Ga3O3(PO4) [R3m], Mg on Ga's site by r²SCAN with HSE06 band edges (remark: further charges may be stable) => acceptor ionization energy (0/−) 1.87 eV, transition level ε(0/−) measured down from the CBM 3.56 eV
Ga8As7P [F-43m], interstitial P, in the growth that favours it most by r²SCAN with HSE06 band edges => defect formation energy of the +1 charge state for EF at the valence band edge 3.21 eV, defect formation energy of the 0 charge state for EF at the valence band edge 3.29 eV, defect formation energy of the -1 charge state for EF at the valence band edge 4.17 eV
AgCuInGaTe₄ [I-4], substitutional N on the Te site (N(Te)), Δμ at the growth limit of lowest defect ΔHf by r²SCAN+rVV10 with HSE06 band edges => defect formation energy with EF halfway between the VBM and CBM 2.52 eV
ordered Hg₀.₅Zn₀.₅Se [I-42d] by r²SCAN+rVV10 with HSE06 band edges => p-type pinning energy E_pin(p) − E_VBM -0.33 eV, n-type pinning energy below the conduction band minimum -0.37 eV
LaMnSiN [P4/nmm], (001) surface, outermost layer N, subsurface La by r²SCAN => mean in-plane tensile surface stress 2.9 N/m
Ta₂Pd₃Se₈ (tantalum palladium selenide) [Pbam], antisite Ta on the Pd sublattice (Ta(Pd)), on the 4g position, fractional coordinates 0.14, 0.28, 0 by r²SCAN with HSE06 band edges (remark: further charges may be stable) => unpaired electron count at charge +2 1, unpaired electron count at charge +1 0.00
BaRh2Si9 [C2/c], (010) surface, ending in half a plane of Si over Ba, from the bulk band edges by HSE => ionization potential (IP) 4.9 eV
Sb₂F₁₃ [P-1], (001) surface, outermost layer F, subsurface F by r²SCAN+rVV10 (remark: The work function lies outside the usual range, so it may be wrong) => WF 11.0 eV